First-principles data

crystal; symmetry; case; method; remark; axial hyperfine parameter b for platinum-195 (defined by A∥ = a + 2b) [MHz]
zinc-blende SiC; -; platinum on the silicon site, 3C polytype, charge 0, spin 1, about Cs symmetry, nucleus: Pt with 4 C at 2.04 to 2.05 Å, part of the defect and with the most spin; r2SCAN on HSE06 geometries; "transition-metal guests' couplings missed their lab check; the ground state is unsure; the orbital term is left out, and may be large; in a test radical the isotropic part was over 25% off the all-electron value"; -82.7
diamond cubic Si; Fd-3m; Pt on Si's site next to interstitial Li, charge 0, spin 1/2, about C1 symmetry, nucleus: Pt with 4 Si at 2.34 to 2.36 Å and 1 Li at 2.50 Å, part of the defect and with the most spin; PBEsol on HSE06 geometries; "transition-metal guests' couplings missed their lab check; the ground state is unsure; the orbital term is left out, and may be large"; 191